DFT results

With PBEsol, we obtain for MgPt₂In (space group P4/mmm) a compression modulus of 157 GPa.
With PET-OMat-S (machine-learned potential), we obtain for HfSiGe2O8 (space group P2/m) a compression modulus of 219 GPa.
With PBEsol, we obtain for magnesium germanium nitride (MgGeN₂) (space group R-3m) a compression modulus of 200 GPa.
With rVV10, we obtain for GeSnS₂Se₂ (space group Pm) a compression modulus of 37 GPa.
Calculations on V₂Ru₃In (space group P4/mmm) with PET-MAD-S 1.6 (machine-learned potential) yield a compression modulus of 181 GPa.
Calculations on Ga₂InB₂P₅ (space group Cm) with r2SCAN yield a compression modulus of 100 GPa.
With MACE-MPA-0 (machine-learned potential), we obtain for BaAs₂Bi (space group C2/m) a compression modulus of 32 GPa.
Calculations on ordered Ga₀.₂In₀.₈N (space group Imm2) with PET-OMat-S+D3(BJ) (machine-learned potential) yield a compression modulus of 133 GPa.
With PET-OMAD-S (machine-learned potential), we obtain for GaAu₂Sb (space group R-3m) (remark: doubtful: it relaxed to a cell whose proportions differ from the given one's by over 8%) a compression modulus of 102 GPa.
Calculations on ZrMn₂As₂ (space group I4/mmm) with PBEsol yield a compression modulus of 140 GPa.
Calculations on RbTlIn₂Cl₄ (space group P2/m) with LDA yield a compression modulus of 27 GPa.
Calculations on CsZn₄Bi₃ (space group P4/mmm) with PBEsol yield a compression modulus of 24 GPa.
With PET-OMAD-S (machine-learned potential), we obtain for K₄ZnBi₂ (space group R-3m) a compression modulus of 12 GPa.
With PBEsol, we obtain for V6PtIn (space group Pm-3) a compression modulus of 201 GPa.
With PBEsol, we obtain for InAl₄As₄Sb (space group I-4m2) a compression modulus of 64 GPa.
Calculations on MoTa2W3 (space group P-3m1) with EAM (force field) yield a compression modulus of 255 GPa.